DFT results

crystal  case  theory  remark  ⁶⁷Zn NMR quadrupolar coupling parameter C_Q [MHz]
amorphous InGaZnO4 of low density (5.53 g/cm³)  Zn atom (bonded to 5 O at 1.95 to 2.20 Å), defect-free, quenched sample 5  LAK on r2SCAN geometries  such values missed their lab check; a learned potential made the glass  -23.1